Crystal; Symmetry; System; Method; Remark; Solute–vacancy binding energy (positive = attractive) [eV]
Al2Cu; I4/mcm; Si diffusion via vacancies, replacing aluminum, with an aluminum-site vacancy as its partner; optB86b-vdW on r2SCAN geometries; not checked against measurements; 0.10